Computed values

cubic Al2 La1 Y1 (#225), neutral Y on the La site, 32-atom cell; AM05; density of states within about 0.4 eV of the Fermi level: 0.488 states/eV per atom
Hf4TiS4Se6 (P3m1), neutral Se interstitial, 45-atom cell, from the pure elements; rVV10; formation energy: 1.87 eV
Zr2TiS3Se3, Sc substituting for Zr (next to 3 S and 3 Se) in a sheet, 1 in 6; r2SCAN; lattice constant a: 3.650 Å; lattice constant b: 18.99 Å; height between the outermost atoms: 3.261 Å; mean distance from the doped site to its 6 nearest neighbours: 2.627 Å; change in area per atom: -1.081 %
(110) tetragonal Mo1 Pd1 V2 surface (#123), 8.7 Å film; vdW-DF3-opt2; work function: 4.84 eV
orthorhombic Al1 Mg5 Sc6 (#65), substitutional Sn on the Mg site (next to 6 Mg and 8 Sc), 1 in 15; LDA (remark: doubtful: it includes the strain energy of another functional's geometry); substitution energy: -1.94 eV
tetragonal Au1 Ni1 Pt4 (#123); r2SCAN+rVV10 (remark: doubtful); spin polarisation near the Fermi level: -24.44 %
tetragonal Mo2 Nb1 Si8 W1 (#139), neutral Mo vacancy, 24-atom cell, from the pure elements; r2SCAN; formation energy: 4.42 eV
triclinic As7 Ga1 In6 (#1), substitutional Te on the As site (site 3 of 4), 1 in 14; r2SCAN (remark: doubtful); substitution energy: 0.57 eV
monoclinic Cd1 Ga2 La2 Zn2 (#12); SevenNet-0 (machine-learned potential); volume: 22.8 Å³/atom
tetragonal Hf1 Mo1 Ni1 Ti1 (#99); PBEsol; volume: 15.4 Å³/atom
tetragonal N2 Na1 Ta1 (#122), neutral Ta interstitial, 32-atom cell, from the pure elements; r2SCAN+D3(BJ)-ATM; formation energy: 4.10 eV
tetragonal Mo1 O6 Sc2 (#136); MACE-MPA-0 (machine-learned potential); elastic constant C44: 70.90 GPa; Poisson's ratio (Hill average): 0.317
monoclinic Ag1 Cr2 Cu1 S6 Sb1 (#5); MACE-MPA-0 (machine-learned potential); highest zone-centre vibration of the computed cell: 369.0 cm⁻¹; energy of mixing from Cr2Ag2SbS6 and Cr2Cu2SbS6 in the C2/m structure: 7.413 meV/atom
triclinic ordered PdGeSe0.75S0.25 (#1); LDA; computed band gap: 0.00 eV
Cs2VF4 (I4/mmm), (100) surface, 6.3 Å film; PBEsol (remark: not the ground state); net magnetic moment: 0.43 μB/atom
orthorhombic Ag2 Cu2 Pd5 Sn3 (#44); PBEsol; volume: 15.9 Å³/atom
monoclinic ordered Hg0.4Zn0.6Se (#8), neutral Se interstitial, 30-atom cell; HSE06; computed widest gap near the Fermi level: 0.839 eV; computed gap between filled and empty levels: 0.839 eV
monoclinic ordered In1.5Al0.5Se3 (#8), substitutional P on the Se site (site 2 of 6), 1 in 18; r2SCAN+D3(BJ); net spin moment of the cell: 1 μB; largest spin moment on one atom: 0.525 μB
triclinic Ge2 Si5 Sn5 (#1), substitutional Ga on the Sn site (site 1 of 5), 1 in 10; revTPSS (remark: doubtful: it includes the strain energy of another functional's geometry); substitution energy: -0.17 eV
(11-20) trigonal Cd1 Pb1 S3 Sn1 surface (#156), 4.0 Å film; PBEsol; surface energy: 0.20 J/m2
ZrTeS4, Sb substituting for S (next to 2 Te and 1 Zr) in a sheet, 1 in 48; r2SCAN+D3(BJ)-ATM (remark: doubtful: the cells may differ in a second way, such as a distortion that only some of them made, so their differences needn't come from the stated change); electron affinity: 5.90 eV
orthorhombic Ag1 C1 N1 S1 (#58), substitutional Se on the N site, 1 in 8; vdW-DF-cx (remark: doubtful: it includes the strain energy of another functional's geometry); substitution energy: 2.27 eV
monoclinic As3 Ge1 In1 Zn1 (#8), substitutional Bi on the Zn site, 1 in 6; PBEsol; density of states within about 0.4 eV of the Fermi level: 0.144 states/eV per atom
cubic ordered LiCl0.75Br0.25 (#221), substitutional Hg on the Li site (next to 6 Cl), 1 in 16; r2SCAN; substitution energy: 4.37 eV
rhombohedral Ca1 Mo1 O6 Sc2 (#146), substitutional Cl on the O site (4-fold site), 1 in 24; HISS; computed widest gap near the Fermi level: 2.744 eV; computed gap between filled and empty levels: 2.744 eV; net spin moment of the cell: 9 μB; largest spin moment on one atom: 1.930 μB
Ga2PSb (P1), neutral Ga vacancy (site 5 of 6), 24-atom cell; HSE06; computed widest gap near the Fermi level: 0.457 eV; computed gap between filled and empty levels: 0.000 eV
(11-20) trigonal Co2 Ni1 Si5 Ta1 surface (#156), 5.7 Å film; PET-OMat-S (machine-learned potential); surface energy: 1.82 J/m2
(11-20) hexagonal Ag1 Ge2 La2 Pd1 surface (#187), 4.4 Å film; HSE06 (remark: doubtful: it includes the strain energy of another functional's geometry); surface energy: 1.11 J/m2
Hf3Ge3N8 (C2), Si substituting for Ge (site 1 of 2), 1 in 6; BEEF-vdW (remark: doubtful: it includes the strain energy of another functional's geometry); substitution energy: -1.87 eV
rhombohedral Ca2 Pd3 Zn1 (#166), substitutional Sr on the Ca site, 1 in 8; vdW-DF3-opt1 (remark: doubtful: it includes the strain energy of another functional's geometry); substitution energy: 0.30 eV
BaIr2PdGa4 (R-3m); r2SCAN; formation energy: -0.56 eV/atom
hexagonal Co1 Rh3 (#194), neutral Rh on the Co site, 24-atom cell; HSE06; density of states within about 0.4 eV of the Fermi level: 0.667 states/eV per atom; spin polarisation near the Fermi level: -7.66 %; largest spin moment on one atom: 2.490 μB